Task: estimate the r2SCANh result for Mo$_8$NbIn$_{15}$O$_{48}$ (Cmm2) (remark: the magnetic order is undecided).
Answer: total magnetic moment per atom 0.0 μB per atom